First-principles data

With r²SCAN + a Boltzmann size-effect model, we obtain for CuAu-type InMg (single-crystalline, (100) top surface, I ∥ [010], specularity parameter p = 0 at all surfaces) (remark: not checked against measurements; its bulk resistivity comes from a calculation that missed its lab check) a 295 K resistivity of a square nanowire, 5 nm × 5 nm cross-section of 14.3 uOhm cm, a 295 K resistivity of a square nanowire, 10 nm × 10 nm cross-section of 9.60 uOhm cm and a 295 K resistivity of a square nanowire, 20 nm × 20 nm cross-section of 7.28 uOhm cm. Calculations on the gas-phase dissociative ionization e⁻ + TeMe(SH) → Te(SH) + CH3⁺ + 2 e⁻ with r²SCAN-D4//ωB97X-D3(BJ) (remark: not checked against measurements) yield a 0 K thermochemical threshold energy of 12.10 eV. Calculations on an O atom (neighbours Ga at 1.89 Å (which has 5 O), In at 2.16 Å (5 O), In at 2.22 Å (6 O), In at 2.25 Å (5 O); 3.89 Å from the defect) at an O vacancy (charge +2; the missing O was bonded to 1 In and 2 Ga; nearest metals Ga at 2.1 Å, In at 2.3 Å, Ga at 2.8 Å, In at 3.4 Å and Ga at 3.4 Å) in indium gallium oxide (amorphous, 3 In per 1 Ga) (1 eV broadening, energies calibrated against the measured ZnO peak) with r²SCAN with a full core hole (remark: such values missed their lab check; a learned potential made the glass; includes a lasting rearrangement of the glass) yield an onset energy of the oxygen K-edge NEXAFS spectrum at the 0.25 Mb level of 531.86 eV, a centre of gravity of the oxygen K-edge X-ray absorption spectrum over 528–548 eV of 538.54 eV, an E_peak (O K-edge XAS, peak 1 of 4) of 534.9 eV, an O K-edge photoabsorption peak location (no. 2 of 4) of 537.1 eV, an energy of the 3rd of 4 peaks in the O K-edge XAS spectrum of 538.9 eV and an O K-edge XAS peak position (4th of 4 peaks) of 541.1 eV. With r²SCAN with semicore states, we obtain for an O atom (bonded to 1 In, 1 Ga and 1 Zn at 1.86 to 2.13 Å) in amorphous InGaZnO4 with a low mass density of 5.24 g cm⁻³ (quenched, defect-free, sample ID 8) (remark: such values missed their lab check; a learned potential made the glass) a ¹⁷O quadrupolar coupling constant C_Q of 3.12 MHz. With rev-vdW-DF2, we obtain for cyclo[CH(SiI)CHCHCHCH] adsorbed on Ni-terminated δ-Ni2Si(100) (axes b < a < c) a closest I(ads)–Ni(surf) contact of 2.57 angstrom, a closest Si(ads)–Ni(surf) contact of 2.25 angstrom, a shortest bond from adsorbate Si to surface Si of 2.78 angstrom, a closest C(ads)–Ni(surf) contact of 2.07 angstrom, an I–Si bond distance in the adsorbate of 2.69 angstrom and a Si–C bond distance in the adsorbate of 1.96 angstrom. Calculations on hydrogen trapped by the molybdenum vacancy in hexagonal molybdenum monophosphide (P-6m2, No. 187) (H coordinated by 2 Mo) with r²SCAN+rVV10 on rescaled r²SCAN geometries (remark: not checked against measurements) yield a binding energy Eb between the vacancy and the H interstitial (zero-point vibrations omitted, positive if binding is favourable) of 0.50 eV and a vacancy trap binding energy for the hydrogen interstitial (attraction positive, r2SCAN ZPVE included) of 0.52 eV. Calculations on anatase TiO2 co-doped with 1 Y and 1 Sb on Ti sites per 8 formula units (fully optimized lattice, most stable atomic arrangement found) with r²SCAN+rVV10 (remark: this method missed its lab check; these methods wrongly put other TiO2 phases below rutile) yield an energy relative to rutile of 34.5 meV per formula unit. Calculations on the reaction TeO2F(g) + e⁻ → TeOF⁺(g) + O(g) + 2e⁻ with B2GP-PLYP-D3(BJ)//ωB97X-D3(BJ) (remark: not checked against measurements) yield a 0 K thermochemical threshold energy of 11.65 eV. Calculations on Pb_{Si} in alpha-quartz silicon(IV) oxide (charge 0, atom: Si with 4 O at 1.60 to 1.62 Å, 3.3 Å from the defect) with PBEsol ΔSCF on r²SCAN geometries (remark: such values missed their lab check; the frozen core may make Si's shifts 10 to 20% too large) yield a Si 2p core-electron binding energy shift (ΔCEBE) relative to the pristine lattice of -0.33 eV. Calculations on the model's only Si atom bonded to two N and two O in the amorphous SiO2 on the channel's lower face in a stack of (001) silicon with HfO2 over a nitrogen-containing SiO2 interlayer with PBEsol on HSE06 geometries (remark: atoms' shifts narrowly missed their lab check; one small model of the interface; the frozen core made Si's shifts 12% too large in test molecules; includes this model's interface dipole) yield an initial-state Si 2p binding-energy shift (relative to the mean line inside the Si) of 1.15 eV. Calculations on the reaction Sc (adatom) + Ga (top layer) → Sc (top layer) + Ga (adatom) (an adatom's exchange into the top layer) on bare GaN(11-20) (periodic surface cell, 1.14 nm²) with RPBE//r²SCAN+rVV10 (remark: not checked against measurements) yield a reaction energy of -1.82 eV and a reaction energy for forming the product at the most favorable site found of -2.01 eV. With optB88-vdW//rev-vdW-DF2, we obtain for the reaction Ti(C6H6)2* → Ti(cyclo[CCHCHCHCHCH])(C6H6)* + H* on Si-terminated C54-TiSi2(111) precovered with 15.4 Si per nm² (1.82 nm² cell) (remark: the same calculation in rev-vdW-DF2 missed its lab check on clean surfaces' barriers; the barrier may be too high, as the path starts above the reactants' lowest state; the layer is metastable; the barrier may be too low, as DFT didn't follow the whole path; it binds differently on the clean surface; the clean surface's cell may differ in width) a TS energy shift, covered minus clean surface, gas-referenced of -0.26 eV. Calculations on CH3N_ad → CH3_ad + N_ad on Al-terminated γ-TiAl (110) with harmonic transition-state theory on rev-vdW-DF2 (remark: this method missed its lab check on barriers; a lower minimum than the products' lies just after the saddle) yield a base-10 logarithm of the per-site reverse rate constant in s⁻¹ at 300 °C and unit coverages of -2.3. Calculations on a Ga atom (bonded to 4 O; 3.37 Å from the defect) at interstitial H (charge -1; as H on metal; nearest metals Ga at 1.5 Å, Ga at 2.9 Å, Ga at 2.9 Å, Ga at 3.0 Å and Ga at 3.0 Å) in a-Ga2O3 with DFT-r2SCAN (remark: not checked against measurements; a learned potential made the glass; usually not the lowest form at this charge; includes a lasting rearrangement of the glass; without the cell's charged background, about 0.2 eV higher per unit of positive charge; with the core hole its sign may differ) yield a Ga 1s XPS binding energy shift (initial-state approximation) referenced to the mean of all Ga sites in the defect-free film of 0.19 eV and a Ga 1s binding energy shift in the initial-state approximation, relative to the same atom without the defect of 0.08 eV. Calculations on the (O_{i} + C_{Al}) complex in α-aluminium oxide (R-3c, No. 167) (charge +2, spin 1/2, about C1 symmetry, nucleus: Al with 6 O at 1.82 to 2.00 Å, 1.92 Å from the atom with the most spin) with r²SCAN on HSE06 geometries (remark: the sign means little, as η is near 1) yield a ²⁷Al quadrupolar coupling constant of -3.57 MHz. Calculations on the reaction Sc* + pyridine(g) → Sc(py)* (py = pyridine) at a top Sc atom (originally bonded to 5 F) on ScF3(100) at its fivefold site (1.62 nm² cell) with rev-vdW-DF2//r²SCAN+rVV10 (remark: not checked against measurements) yield an energy of reaction for ligand uptake of -1.65 eV. Calculations on the reaction Ru(acac)2(CO)2 → Ru(acac)(CO)2* + acac* (Ru(acac)2(CO)2 = bis(acetylacetonato)dicarbonylruthenium) at a full inhibitor layer of (dimethylamino)trimethylsilane (bound by SiMe3(NMe2) → SiC5H14N* + ½ H2; 1.9 per nm²) on bare Ru(0001) (1.57 nm² cell) with rev-vdW-DF2//r²SCAN+rVV10 (remark: not checked against measurements; the inhibitors move aside, over an unknown barrier) yield an energy of the adsorbed products relative to the separated reactants of -0.16 eV. With r²SCAN+rVV10, we obtain for Pb-doped tetragonal (P42/nmc) ZrO2 with Pb on 6.25% of cation sites and compensating vacancies on 3.12% of O sites (0 GPa, Zr30Pb2O62 quasirandom supercell, single configuration) an average AIM (Bader) charge of Pb of 1.40 e, an average AIM (Bader) charge of Zr of 2.69 e and an average AIM (Bader) charge of O of -1.35 e. With DFT-r2SCAN, we obtain for GaAs (F-43m) with Si on 3.12% of the As sites (6.9×10²⁰ cm⁻³) (periodic array of neutral dopants, at the undoped r2SCAN lattice, no spin-orbit coupling) (remark: the same calculation in HSE06 missed its lab check) a Burstein–Moss shift ΔEBM (undoped host, rigid bands, same hole concentration) of 0.417 eV, an optical effective mass of the undoped host at the same hole concentration in the rigid-band approximation of 0.409 m₀ and an unscreened intraband plasma energy ħω_p of the dopant-free host with the Fermi level rigidly shifted to the same hole density of 1.52 eV. With rev-vdW-DF2, we obtain for the reaction Al(CH3)3* → Al(CH3)2* + CH3* on Al-terminated θ-CuAl2(001) precovered with 2.2 hfac per nm² (1.83 nm² cell, hfac: hexafluoroacetylacetonate) (remark: this method missed its lab check on clean surfaces' barriers; the surface itself rearranges; counts from the reactant's rearranged layer; the search may have missed a lower arrangement of the layer) an energy of the activated complex relative to the reactant in the gas phase of -0.04 eV. Calculations on interstitial H in amorphous In-Ga oxide (In:Ga = 2:1) (charge -1, as a hydroxyl whose O is bonded to Ga at 2.02 Å, In at 2.14 Å, In at 2.48 Å, with the next O 1.98 Å from H) with DFT-r2SCAN (remark: a learned potential made the glass; this method's wavenumbers just missed their lab check) yield a harmonic O-H stretching frequency of 3501 cm⁻¹, a R_O-H of 0.977 angstrom and a net charge on H by Bader partitioning of 0.60 e. Calculations on an O atom (neighbours Ga at 1.84 Å (which has 3 O), Ga at 1.88 Å (4 O), Zn at 2.02 Å (4 O); 3.26 Å from the defect) at an O vacancy holding one H (charge 0; as H on metal; the missing O was bonded to 2 Ga and 1 Zn; nearest metals Zn at 1.4 Å, Ga at 1.9 Å, Ga at 2.3 Å, Zn at 3.1 Å and Zn at 3.7 Å) in amorphous In-Ga-Zn oxide (In:Ga:Zn = 1:3:2) with LAK on r²SCAN geometries (remark: a learned potential made the glass; this form is never the stable one in HSE06) yield a s contribution to the local spin moment in the PAW sphere of 0.004 electrons and a p-orbital spin population in the atom's PAW sphere of 0.056 electrons. Calculations on a pair of neutral Nb and Sn atoms in vacuum (for the lowest-energy unrestricted determinant found) with scalar-relativistic CCSD(T) (remark: unlike r2SCAN's) yield a net number of unpaired spins at a separation of 1.3 Å of 1 and a net number of unpaired spins at a separation of 2.4 Å of 5. With HSE06 ΔSCF on r²SCAN geometries, we obtain for an O atom (neighbours Zn at 1.88 Å (which has 4 O), Zn at 2.14 Å (4 O), In at 2.16 Å (6 O), In at 2.23 Å (5 O); 2.4 Å from the defect) at interstitial H (charge -1; as H on metal; nearest metals Zn at 1.8 Å, In at 1.9 Å, In at 2.8 Å, Zn at 3.1 Å and Ga at 3.3 Å) in amorphous InGaZnO_x (In/Ga/Zn molar ratio 3/1/2) (remark: not checked against measurements; a learned potential made the glass; usually not the lowest form at this charge; without the cell's charged background, about 0.2 eV higher per unit of positive charge) an O 1s BE shift vs. mean O BE of the defect-free film of -0.30 eV. With harmonic transition-state theory on r²SCAN+rVV10//rev-vdW-DF2, we obtain for N–O bond cleavage in adsorbed NO on Co(0001), leaving N* and O* (remark: the same calculation in rev-vdW-DF2 missed its lab check on barriers) a decadic logarithm of the forward rate coefficient in s⁻¹ at 200 °C of 3.5, a decadic logarithm of the forward rate coefficient in s⁻¹ at 300 °C of 5.1, a decadic logarithm of the forward rate coefficient in s⁻¹ at 400 °C of 6.3 and a base-10 logarithm of the per-site reverse rate constant in s⁻¹ at 300 °C and unit coverages of -8.2. Calculations on Si-doped wurtzite AlN with Si on 6.25% of cation sites and charge-compensating vacancies on 2.08% of cation sites ((0001) film, εxx = εyy = -2%, single SQS cell (Al44Si3N48)) with DFT-PBEsol (remark: the same calculation in r2SCAN+rVV10 missed its lab check) yield an ion-clamped dielectric constant perpendicular to c of 4.51 and an ε∞,∥ of 4.79. Calculations on the gas-phase ion-pair formation e⁻ + SiHClBr2 → SiHClBr⁺ + Br⁻ + e⁻ with CCSD(T)//ωB97X-D3(BJ) (remark: not checked against measurements) yield a 0 K thermochemical threshold energy of 8.34 eV. Calculations on the gas-phase reaction AlMe(NMe2)2 → Al(NMe2)2 + Me with a collision-limit estimate on ωB97M(2)//PBE0-D3(BJ) (remark: not checked against measurements) yield a log₁₀ of the upper-bound high-pressure-limit rate coefficient in s⁻¹ at 200 °C of -21.4, a log₁₀ of the upper-bound high-pressure-limit rate coefficient in s⁻¹ at 300 °C of -14.5 and a log₁₀ of the upper-bound high-pressure-limit rate coefficient in s⁻¹ at 400 °C of -9.7. With PBE0-D3(BJ)/SMD//B3LYP-D4 with no outer waters, we obtain for the aqueous-phase ligand exchange between [Sn(OH)4(H2O)2] and H4SiO4 yielding [Sn(H3SiO4)(OH)3(H2O)2] + H2O (ligand, in any protonation state: silicate) (remark: not checked against measurements, and ωB97M-V/SMD's mean absolute error on binding constants is 8.1 log units) a log K at 25 °C of 2.1. With harmonic transition-state theory on optB88-vdW//rev-vdW-DF2, we obtain for the surface reaction BH3* + F* ⟶ BH2* + HF* on the Ir(211) slab (remark: the same calculation in rev-vdW-DF2 missed its lab check on barriers; an earlier saddle may be higher) a log10 k_fwd (s⁻¹ per site, unit coverages) at 200 °C of 7.3, a log10 k_fwd (s⁻¹ per site, unit coverages) at 300 °C of 8.4, a log10 k_fwd (s⁻¹ per site, unit coverages) at 400 °C of 9.2 and a base-10 logarithm of the per-site reverse rate constant in s⁻¹ at 300 °C and unit coverages of 8.2. With DFT-PBEsol, we obtain for wurtzite Al0.75Sc0.25N with La on 16.7% of the cation sites ((0001) film at +3% biaxial strain, one quasi-random Al28Sc12La8N48 cell, uniform polarization reversal through the layered hexagonal structure) (remark: the same calculation in r2SCAN+rVV10 missed its lab check; real films switch at far lower fields) an ideal coercive field from the steepest point of the switching energy profile, forward of 15.4 MV/cm and an intrinsic coercive field from the maximum slope of the switching path, backward of 17.6 MV/cm. With PBEsol on r²SCAN+rVV10 geometries, we obtain for N-doped rutile TiO2 (2 N on O sites and 1 O vacancy per 8 formula units) (lowest-energy configuration found, zero stress, space group Imm2, ideal rutile axes a ≤ b) (remark: not checked against measurements) an avg. Ti Born effective charge (BEC, aa component) of 5.44 e, a bb component of the Born effective charge tensor averaged over Ti sites of 5.44 e, a mean titanium Born dynamical charge along c of 6.76 e, an avg. O Born effective charge (BEC, aa component) of -2.88 e, a bb component of the Born effective charge tensor averaged over O sites of -2.88 e and a mean oxygen Born dynamical charge along c of -3.46 e.